Calculated properties

Task: estimate the vdW-DF2 result for trisilylamine adsorbed on bare Pd(111) (coverage 0.95 per nm², reacted: split into Si3NH6 (on Pd) and 3 × H (on Pd), 3 Si-H bonds opened).
Answer: shortest adsorbate–surface Si–Pd distance 2.35 Å